| formula | space group | system | functional | remark | result |
|---|---|---|---|---|---|
| alpha-PdBi2 | C2/m | r2SCAN structure, axes b < c < a | PBEsol + Boltzmann transport with a constant relaxation time | the same calculation in r2SCAN missed its lab check on Hall coefficients for a constant mean free path | orientationally averaged weak-field ordinary Hall coefficient at 295 K 2.33 ×10⁻¹⁰ m³/C |
| reaction Al(C$_{2}$H$_{5}$)$_{2}$* + ScI$_{3}$* → Al(C$_{2}$H$_{5}$)$_{2}$I* + ScI$_{2}$* on the Al/Sc-terminated Al$_{3}$Sc(111) surface | - | - | harmonic transition-state theory on rev-vdW-DF2 | this method missed its lab check on barriers; an adsorbate has partly split; a lower path, on which other bonds change too, may exist | log10 of the site-normalized backward rate constant in s⁻¹ at unit coverages, 300 °C 7.8 |
| hydroxylated monoclinic ZrO2(-111), with 4.5 bridging OH per nm² | - | reaction O-H* + SiMe2(NMe2)2 → O-SiMe2(NMe2)* + HNMe2 (SiMe2(NMe2)2 = bis(dimethylamino)dimethylsilane), 1.33 nm² cell, gas at 10 Pa | transition-state theory on rev-vdW-DF2//r²SCAN+rVV10 | this method missed its lab check on sticking probabilities; includes a rearrangement of the surface | log10 of the net rate per site in s⁻¹ at 150 °C, ignoring competing reactions 0.2; log10 of the net rate per site in s⁻¹ at 250 °C, ignoring competing reactions -0.5; log10 of the net rate per site in s⁻¹ at 350 °C, ignoring competing reactions -0.9; log10 of the net rate per site in s⁻¹ at 450 °C, ignoring competing reactions -1.2 |
| the aqueous cleavage of the Si-O bond of Si(OH)2F-OSiH3 (a cluster model of SiO2) by H3PO4 with H3O⁺ | - | 3 further explicit waters, etchant at 1 mol/L, its parts already together, associative path | ωB97M-V/C-PCM//B3LYP-D4 | this method missed its lab check | ΔG$_{RC}$ relative to isolated reactants (T = 25 °C) 30.6 kJ/mol; G$_{rel}$ of the 1st TS (forming Si–O bond, 25 °C, zero at separated reactants) 49.1 kJ/mol; free-energy difference at 25 °C (first intermediate, an adduct, minus separated reactants) 26.5 kJ/mol; Gibbs free energy of the second intermediate (adduct) relative to the separated reactants at 25 °C 67.1 kJ/mol; G(product complex) − G(separated reactants) at 25 °C 35.9 kJ/mol |
| F interstitial in amorphous Ga-Zn-O (Ga:Zn = 1:2) | - | site occupied as fluoride at defect charge -1, Zn cations 2.04, 2.07 and 2.23 Å from F, electron chemical potential at the CBM, ½F$_{2}$ reference state | r2SCAN meta-GGA | a learned potential made the glass; not checked against measurements; one site in one model | defect formation energy, q = -1 -3.52 eV |
| gas-phase ion-pair formation e⁻ + Ni(OH)(Me-amd) → Ni(Me-amd)⁺ + OH⁻ + e⁻ | - | Me-amd: N,N'-dimethylacetamidinato | B2GP-PLYP-D3(BJ)//ωB97X-D3(BJ) | not checked against measurements | thermochemical threshold at 0 K 8.16 eV |
| F-terminated α-Al$_{2}$O$_{3}$(0001) (15.3 F/nm²) | - | ligand transfer F* + Zn(CH3)2 → CH3* + ZnF(CH3), which hands CH3 to a top Al atom (originally bonded to 3 O and 3 F), 1.37 nm² slab cell | rev-vdW-DF2//r²SCAN+rVV10 | not checked against measurements | reactant adsorption energy before reaction (negative means binding) -0.24 eV; ΔE$_{rxn}$ (separated reactants → separated products, lowest-energy surface configuration found) 1.73 eV |
| aqueous cleavage of the Si-N bond of Si(SiH3)(NH2)2-NHSiH3 (a cluster model of silicon-rich nitride) by HF with H3O⁺ | - | microsolvated by 3 additional H2O, c(preassociated etchant) = 1 mol/L, associative path | LC-ωPBE-D3(BJ)/SMD//B3LYP-D4 | this method missed its lab check | ΔG$_{RC}$ relative to isolated reactants (T = 25 °C) -27.6 kJ/mol; free-energy difference at 25 °C (first intermediate, an adduct, minus separated reactants) -96.6 kJ/mol; relative free energy of TS2 at 25 °C (Si-O bond formation, separated reactants taken as zero) -67.8 kJ/mol; Gibbs free energy of the second intermediate (adduct) relative to the separated reactants at 25 °C -79.8 kJ/mol; G$_{rel}$ of the 3rd intermediate (adduct, T = 25 °C, zero at isolated reactants) -66.2 kJ/mol; ΔG(isolated reactants → TS4 with 2 H transfers) at 25 °C -65.9 kJ/mol |
| amorphous SiO$_{2}$ with a surface OH concentration of 4.1 per nm² | - | reaction O-H* + O-Mo(NtBu)2(NMe2)* → (O)2Mo(NtBu)2* + HNMe2 (later ligand exchange; following O-H* + Mo(NtBu)2(NMe2)2 → O-Mo(NtBu)2(NMe2)* + HNMe2; the grafted Mo is bonded to one O of the surface), in-plane supercell area 1.45 nm² | HSE06-D3(BJ)//r²SCAN+rVV10 | r2SCAN+rVV10 missed its lab check on barriers; may be largely strain; one patch of a glass that a learned potential made | E$_{a}$ 0.60 eV; ΔE‡_rev (adsorbed products) 0.53 eV; overall energy barrier including desorption (largest rise from any state to a later one) 0.71 eV |
| reaction FeF$_{2}$(CO)$_{4}$(g) → FeF$_{2}$(CO)$_{3}$(g) + CO(g) | - | - | B2GP-PLYP-D3(BJ)//ωB97X-D3(BJ) | not checked against measurements; a ground state's spin is unsure | 0 K bond dissociation energy 0.05 eV |
| cubic aluminum phosphide | - | H$_\text{P}$ defect, q = +2, H relaxed off-site, no electron–phonon scattering, defect density 1e20 cm⁻³, T = 300 K, relaxation time approximation | PBEsol (partly with r²SCAN force constants) + T-matrix and Boltzmann transport | the same calculation in r2SCAN missed its lab check on dopants that give free carriers; the defect's scattering is probably a little low | phonon frequency at 50% thermal conductivity accumulation 1.7 THz; mean free path below which phonons carry 50% of the heat 260 nm |
| amorphous In-Ga-Zn oxide (In:Ga:Zn = 1:3:2) | - | O atom (neighbours Ga at 1.83 Å (which has 3 O), Ga at 1.86 Å (4 O), Zn at 1.94 Å (4 O); 3.04 Å from the defect) at an O vacancy (charge +1; the missing O was bonded to 3 Ga; nearest metals Ga at 1.9 Å, Ga at 1.9 Å, Ga at 2.1 Å, Ga at 3.5 Å and Ga at 3.6 Å) | HSE06 on r²SCAN geometries | not checked against measurements; a learned potential made the glass; this form is never the stable one in HSE06 | contact hyperfine parameter for O-17 -59.4 MHz; smallest-magnitude ¹⁷O A-tensor principal component -48.4 MHz; intermediate-magnitude ¹⁷O A-tensor principal component -49.5 MHz; largest-magnitude principal value of the ¹⁷O hyperfine tensor -80.4 MHz |